DFT results

CaAg2In [Fm-3m], at 6 GPa
functional: hybrid DFT (HSE06)
lowest zone-centre optic mode frequency (negative when imaginary): 83.96 cm^-1

GeSi5 [I-4m2], -1.6% uniaxial strain along [001]
functional: DFT (LDA)
calculated E$_{g}$^dir: 0.331 eV

CdBiSbF8 [Cm]
functional: r2SCAN+D3(BJ)
electron effective mass m*: 1.14 m_e

ordered Ge$_{3.5}$Si$_{1.5}$C$_{2}$ [#160]
functional: PET-MAD-S 1.6 (machine-learned potential)
remark: without LO-TO splitting
top zone-centre optical mode: 864 cm^-1